Simulation summary

diamond cubic elemental silicon (space group Fd-3m), complex formed by a substitutional Au impurity and a substitutional C impurity, charge -1, spin 1, about C3v symmetry, nucleus: Si with 4 Si at 2.35 to 2.37 Å, 3.82 Å from the atom with the most spin, mean of 6 alike
functional: HSE06
remark: the isotropic part lacks core polarization
isotropic HFCC of ²⁹Si: -11.3 MHz
anisotropic part b of the silicon-29 hyperfine interaction (where A∥ = a + 2b): -1.93 MHz

4H-carborundum (space group P63mc), Cu at the Si position, 4H polytype, charge -1, spin 1, on the hexagonal site of Si, about C3v symmetry, nucleus: Si with 4 C at 1.82 to 1.90 Å, 3.04 Å from the atom with the most spin, mean of 3 alike
functional: HSE06
remark: not fully relaxed; the isotropic part lacks core polarization
isotropic HFCC of ²⁹Si: -4.46 MHz
anisotropic part b of the silicon-29 hyperfine interaction (where A∥ = a + 2b): -0.80 MHz

beta-trisilicon tetranitride, complex formed by a Si-on-N antisite and the N vacancy, charge -3, spin 1/2, on the N site with 3 Si at a mean 1.74 Å and the N site with 3 Si at a mean 1.74 Å, about C1 symmetry, nucleus: Si with 3 Si at 2.18 to 2.20 Å, part of the defect, 3.39 Å from the atom with the most spin
functional: PBEsol on HSE06 geometries
remark: the isotropic part lacks core polarization
isotropic HFCC of ²⁹Si: 11.5 MHz
anisotropic part b of the silicon-29 hyperfine interaction (where A∥ = a + 2b): 1.66 MHz